DFT results

crystal & case & functional & remark & ⁷¹Ga quadrupole coupling C_Q (eQV_zz/h) [MHz] & quadrupolar asymmetry \\
\hline
amorphous oxide of Ga and Zn in the atomic ratio 5:1 & Ga atom (with a share of the trapped electrons; neighbours O at 1.85, 1.87 and 1.96 Å; nearest metal Zn at 2.64 Å; 1.7 Å from the defect) at an O vacancy (charge 0; the missing O was bonded to 2 Ga and 1 Zn; nearest metals Zn at 1.6 Å, Ga at 1.7 Å, Ga at 1.7 Å, Ga at 3.2 Å and Ga at 3.7 Å) & DFT-r2SCAN & such values missed their lab check; a learned potential made the glass & 15.9 & 0.28 \\